Simulation summary

r2SCAN predicts that an In atom (with a share of the trapped electrons; neighbours O at 2.07, 2.12 and 2.35 Å; nearest metal Zn at 2.63 Å; 3.38 Å from the defect) at interstitial H (charge -1; as a hydroxyl; nearest metals Zn at 2.4 Å, Zn at 2.5 Å, Zn at 2.6 Å, Zn at 2.8 Å and In at 3.3 Å) in non-crystalline In-Zn oxide of metal composition In:Zn = 1:1 (remark: not checked against measurements; a learned potential made the glass; it may ionize in a larger cell; metals trap two of the electrons, and in HSE06 such forms are almost never as stable as charge +1; without the cell's charged background, about 0.2 eV higher per unit of positive charge; with the core hole its sign may differ) has an In 1s BE shift (initial state only) vs. mean In BE of the defect-free film of -0.28 eV and an initial-state ΔBE(In 1s) vs. the same atom without the defect of -0.17 eV. CCSD(T)//ωB97X-D3(BJ) gives the protolysis reaction ZrCl₄(g) + (CH₃)₂NNH₂(g) → Zr(CH₃N(CH₃)NH)Cl₃(g) + HCl(g) (remark: the same calculation in ωB97M-V missed its lab check on transition metals' reaction enthalpies) a H(products) − H(reactants) at 298 K of -3.5 kJ/mol.